DFT results

Q: What does GGA-PBEsol give for Ta3Nb3C2N [P3]?
A: The lattice constant a is 5.339 Å and the lattice constant c is 4.917 Å.

Task: estimate the GGA-PBEsol result for Ge5Si3C2 [R3m].
Answer: lattice constant a 3.622 Å, lattice constant c 45.56 Å, density 4.537 g/cm³, mean distance to the nearest neighbour 2.156 Å and shortest distance between two atoms 1.979 Å